| Compound | Space group | Method | Remark | Energy relative to the composition-weighted average of TiO2 and SnO2 in their P42/mnm forms [meV per atom] |
|---|---|---|---|---|
| Ti3SnO8 | Immm | HSE06 | doubtful: the cell and its end members may not have kept one structure | 26.86 |
| TiSnO4 | I41md, tetragonal | r2SCAN-L | - | 41.27 |
| TiSn3O8 | Immm, orthorhombic | HSE06 | - | 24.56 |